Simulation summary

formula, case, method, remark, d_min(Ti–O) [Å], d_max(Ti–O) [Å], titanium–oxygen bond distance to the adsorbate [Å]
hydroxylated anatase TiO2 (001) facet with 4.7 singly coordinated OH groups per nm², "surface Ti atom (bonded to 5 O, and to O of the adsorbate; 1.6 Å below the adsorbate-free surface's top heavy atom) beside intact adsorbed BuOH, adsorption density 0.78 nm⁻²", r2SCAN+rVV10, the real surface's full reconstruction is left out, 1.82, 1.99, 2.16